SiH2Cl6 in #15 / r²SCAN+rVV10 shifted to the HSE06 gap / refractive index in the long-wavelength limit: 1.63 / high-frequency relative permittivity: 2.66 / 589 nm refractive index: 1.65 / birefringence Δn at long wavelengths: 0.051 / birefringence Δn at 589 nm: 0.053 / Abbe no.: 53
Zn2PdF6 in #162 / DFT-r2SCAN / energy above hull (E_hull): 23 meV/atom / cohesive energy per atom: 3.54 eV atom⁻¹ / volumetric mass density: 5.31 g/cm3
TlCuCoCl6 in #1 / DFT-HSE06 / calculated direct gap E_g^dir: 1.32 eV / calculated E_g^SOC: 1.28 eV
Sc3Au2Ga3 in #189 / DFT-r2SCAN / enthalpy of formation: -0.7 eV atom⁻¹